First-principles data

* MgSrSbF (P4/nmm): DFT-r2SCAN effective mass of conduction electrons within the a–b plane 0.25 m_0, conduction-band effective mass along c 0.79 m_0
* Ag2MgGeSe4 (I-4): r2SCAN + spin-orbit coupling Δ_SO 0.21 eV, valence-band spin-splitting energy 25 meV, spin-splitting parameter α of the valence band 0.31 eV Å, spin splitting of the conduction band 0.00 meV
* Cs2CdFe(CN)6 (Fm-3m): r2SCAN shifted to the HSE06 gap long-wavelength index of refraction 1.71, clamped-ion dielectric permittivity ε(∞) 2.93, refractive index n (λ = 589 nm) 1.74, Abbe coefficient 39, threshold energy for direct absorption of 1 per micrometer 5.96 eV, theoretical onset–gap separation (E_onset − E_gap) 0.25 eV
* Mg2IrZn6 (P42/mnm): DFT-r2SCAN width of the photon-energy range with hyperbolic dispersion 0.00 eV, interband ε_2 averaged over 800–2500 nm 50
* Rh2Cu5 (C2/c): DFT-r2SCAN minimum Cu–Cu interatomic distance 2.49 Å, Rh–Cu nearest-neighbor distance 2.55 Å
* ZrMnZn17 (R3m): DFT-r2SCAN net magnetic moment μ 0.22 Bohr magnetons per atom
* barium diselenite (BaSe2O5) (P21/c): DFT-HSE06 theoretical minimum direct band gap 4.92 eV, theoretical fundamental gap including spin–orbit effects 4.92 eV
* Sn2Ga3AgCa3 (P-62m): DFT-r2SCAN D(E_F) 0.22 per eV per atom